Computed values

According to DFT-PBEsol, the (100) surface of TaNbN (P4/nmm) (7.8 Å film) has a mean nearest-neighbor separation of 2.115 Å, a distance between the top and bottom atomic planes of the slab of 6.522 Å and a min. internuclear distance of 1.999 Å.
According to PET-OMat-S (machine-learned potential), InGa<sub>2</sub>Al<sub>3</sub>P<sub>6</sub> (Cm) has a G<sub>H</sub> of 43.79 GPa, a Young's modulus (Voigt–Reuss–Hill average) of 110.0 GPa and a maximum phonon frequency at Γ (simulation cell) of 429.5 cm^-1.
According to DFT-PBE, Hf<sub>3</sub>N<sub>2</sub>(11-20) (R3m) (8.0 Å film) has a vacuum work function of 3.56 eV.
At the DFT-PBE level, Ru<sub>4</sub>AlGe<sub>3</sub> (Im-3m) shows a heat of formation of -0.35 eV/atom.
According to SevenNet-l3i5 (machine-learned potential), AgCdIn(110) (Fmmm) (9.3 Å film) has a γ<sub>surf</sub> of 0.44 J m-2.
According to DFT-r2SCAN, Ba<sub>2</sub>IrO<sub>4</sub> (I4/mmm) has an average DOS within approximately ±0.2 eV of the Fermi level of 0.496 states/eV per atom.
According to MACE-MPA-0 (machine-learned potential), GeSiO<sub>4</sub> (P-42<sub>1</sub>m) has a cell volume per atom of 8.9 Å3/atom.
According to SevenNet-l3i5 (machine-learned potential), SbAs<sub>3</sub> (R-3m) has a ΔE<sub>mix</sub> vs. R-3m Sb and R-3m As of -2.851 meV atom⁻¹.
At the DFT (LDA) level, the neutral As vacancy (V<sub>As</sub>) (6-fold site) in Sc<sub>2</sub>ZrAs<sub>2</sub>Se<sub>2</sub> (Pmmm) (28-atom cell) shows an average DOS within approximately ±0.4 eV of the Fermi level of 0.463 states/eV per atom.
At the DFT-PBE level, the (10-10) surface of ZrN (P63/mmc) (11.0 Å film) shows a vacuum work function of 3.30 eV. Measurements on ZrN (Fm-3m) find a work function of 3.9 eV.
At the DFT-PBEsol level, Ga on the Li site (Ga<sub>Li</sub>) in Heusler LiAg<sub>2</sub>In (Fm-3m) (1 in 8) shows an average DOS within approximately ±0.4 eV of the Fermi level of 0.282 states/eV per atom.
At the DFT-r2SCAN level, a neutral O vacancy (next to 1 Ge and 2 Sn) in Sn2GeSiO8 (C2/m) (36-atom cell, from the pure elements) (remark: doubtful: it includes the strain energy of another functional's geometry) shows a defect formation enthalpy ΔH<sub>f</sub> of 3.96 eV.
At the SevenNet-0 (machine-learned potential) level, the neutral Ge vacancy (V<sub>Ge</sub>) (site 3 of 3) in Ge<sub>3</sub>Si<sub>3</sub>N<sub>8</sub> (Pm) (28-atom cell, from the pure elements) shows a defect formation enthalpy ΔH<sub>f</sub> of 8.78 eV.
At the DFT-r2SCAN level, the neutral Ti vacancy (V<sub>Ti</sub>) (site 2 of 2) in Ti<sub>4</sub>HgPbC<sub>2</sub> (P-6m2) (32-atom cell) shows an average DOS within approximately ±0.4 eV of the Fermi level of 0.506 states/eV per atom.
According to PET-OMat-S (machine-learned potential), the neutral Ga vacancy (V<sub>Ga</sub>) (site 2 of 6) in Ga<sub>6</sub>PAs<sub>2</sub>Sb<sub>3</sub> (Pm) (24-atom cell, from the pure elements) has a defect formation enthalpy ΔH<sub>f</sub> of 1.98 eV.
At the DFT-PBE level, CdIn<sub>4</sub>As<sub>4</sub>S(11-20) (R3m) (8.7 Å film) shows a γ<sub>surf</sub> of 0.40 J m-2.
At the PET-OMAD-S (machine-learned potential) level, Cs2ClBr (R-3m) shows an incompressibility of 12 GPa.
At the DFT (LDA) level, Sc2AsPO8 (I-4m2) shows a heat of formation of -2.87 eV/atom.
According to DFT-r2SCAN, Al substituting for Ge in Ge (Ia-3) (1 in 32) has an a-axis length of 6.960 Å, an average bond length at the dopant site (4 nearest neighbors) of 2.493 Å and a change in average atomic volume of -0.218 %.
At the PET-OMat-S (machine-learned potential) level, CoPd<sub>2</sub>Ni(110) (Pmmm) (6.4 Å film) (remark: doubtful: the cells may differ in a second way, such as a distortion that only some of them made, so their differences needn't come from the stated change) shows a γ<sub>surf</sub> of 1.56 J m-2.
According to DFT-PBEsol, a two-dimensional crystal of niobium diselenide (NbSe<sub>2</sub>) has an a-axis length of 3.421 Å, a mean nearest-neighbor separation of 2.588 Å, a thickness d from the bottommost to the topmost atom of 3.345 Å and an average distance d<sub>avg</sub> from Nb to the 6 nearest atoms of 2.588 Å.
At the revPBE level, InGa<sub>2</sub>P<sub>3</sub> (Imm2) shows a calculated E<sub>g</sub>^dir of 1.425 eV.
According to DFT (LDA), WHfMoReSe8 (Pmm2) has a net magnetization of 0.00 Bohr magnetons per atom.
According to DFT-PBE, GaAlP<sub>2</sub> (Pmc2<sub>1</sub>) has a cell volume per atom of 20.9 Å3/atom.